Calculated properties

crystal & symmetry & theory & result \\
\hline
VRuRhZn & P4/nmm, tetragonal & r²SCAN, quasi-harmonic to first order & mean linear thermal expansion at 300 K by r2SCAN 7.9 10⁻⁶/K; mean linear thermal expansion from 300 to 1000 K by r2SCAN 8.4 10⁻⁶/K; mean Grüneisen parameter at 300 K by r2SCAN 1.95 \\
TlUO$_{3}$ & Pm-3m, cubic & r²SCAN, quasi-harmonic to first order & mean linear thermal expansion at 300 K by r2SCAN 6.4 10⁻⁶/K; mean linear thermal expansion from 300 to 1000 K by r2SCAN 7.0 10⁻⁶/K; mean Grüneisen parameter at 300 K by r2SCAN 1.24 \\
alpha-MnS & Fm-3m & r²SCAN, quasi-harmonic to first order & mean linear thermal expansion at 300 K by r2SCAN 14.6 10⁻⁶/K; mean linear thermal expansion from 300 to 1000 K by r2SCAN 15.3 10⁻⁶/K; mean Grüneisen parameter at 300 K by r2SCAN 1.61 \\
SnAs$_{2}$O$_{7}$ & C2, monoclinic & r²SCAN, quasi-harmonic to first order & mean linear thermal expansion at 300 K by r2SCAN 3.2 10⁻⁶/K; mean linear thermal expansion from 300 to 1000 K by r2SCAN 4.5 10⁻⁶/K; mean Grüneisen parameter at 300 K by r2SCAN 0.38; thermal pressure coefficient at 300 K by r2SCAN 0.84 MPa/K \\
LiVF$_{3}$ & R32, rhombohedral & r²SCAN+rVV10, quasi-harmonic to first order & mean linear thermal expansion at 300 K by r2SCAN 20.7 10⁻⁶/K; mean Grüneisen parameter at 300 K by r2SCAN 1.34 \\
LiNb$_{4}$S$_{8}$ & R3m, rhombohedral & r²SCAN, quasi-harmonic to first order & mean linear thermal expansion at 300 K by r2SCAN 15.4 10⁻⁶/K; mean linear thermal expansion from 300 to 1000 K by r2SCAN 16.7 10⁻⁶/K; mean Grüneisen parameter at 300 K by r2SCAN 0.70 \\